Crystal, Space group, System, Method, Result, measured
monoclinic K2Cu2Cd(CN)6, C2/m, -, r²SCAN, energy of formation 0.09 eV/atom, -
trigonal Sc2Ti2B5C, P-3m1, -, "PBEsol, Reuss's bound at 300 K", Reuss bulk modulus at 300 K by PBEsol 168.8 GPa, -
cubic YRhTe, F-43m, -, GGA-PBE, net moment 0.00 μB/atom, -
BaIr2Ga2, I4/mmm, no spin, r²SCAN, energy of formation -0.58 eV/atom, -
tetragonal BaMn2Bi2, I4/mmm, -, r²SCAN, net moment 0.00 μB/atom, -
YOs3Si2, P6/mmm, -, r²SCAN, net moment 0.15 μB/atom, -
cubic Mn2VSn, Fm-3m, -, GGA-PBEsol, density 8.86 g/cm³; states at Fermi level 0.64 per eV per atom, -
AgAlS2, P3m1, -, r2SCAN+rVV10, density 4.56 g/cm³; energy above competing phases 53 meV/atom; cohesive energy 4.11 eV/atom, "AgAlS2 (chalcopyrite, I-42d): density 3.94 g/cm³"
Cu2ZnGeSe4, I-4, -, r²SCAN, density 5.54 g/cm³; energy above competing phases 3 meV/atom; cohesive energy 3.35 eV/atom, "Cu2ZnGeSe4 (stannite, I-42m): density 5.48 g/cm³ (pycnometry)"
trigonal CsTl2F3, P-3m1, -, G0W0 from r2SCAN (with r2SCAN's spin-orbit coupling added), computed least direct gap by G0W0 with spin-orbit coupling 5.11 eV; computed excess of the least direct gap over the band gap by G0W0 with spin-orbit coupling 0.03 eV, -
tetragonal Tl4HfS4, I-4, -, GGA-PBE, density 5.87 g/cm³; energy above competing phases 67 meV/atom; cohesive energy 3.70 eV/atom, -
cubic LuOs2 (100), Fd-3m, -, r²SCAN, surface energy 2.54 J/m2, -
kotulskite (PdTe), P63/mmc, compare: mixture, BEEF-vdW, formation energy in BEEF-vdW -0.316 eV per atom; spread of the formation energy over BEEF-vdW's ensemble 0.093 eV per atom; spread of the energy above the mixture of its competing phases 31 meV per atom; share of the ensemble in which it lies below the mixture of its competing phases 37 %, "formation enthalpy -37.7 kJ/mol, or -0.195 eV/atom (kotulskite, 298.15 K)"
LiAlSi2O6, P1, -, GGA-PBE, net moment 0.00 μB/atom, -
orthorhombic CaCO2(BF4)F, C2221, -, HSE06, computed band gap 7.07 eV, -
orthorhombic Ba2BiF, Cmcm, -, r²SCAN, volume 35.4 Å³/atom, -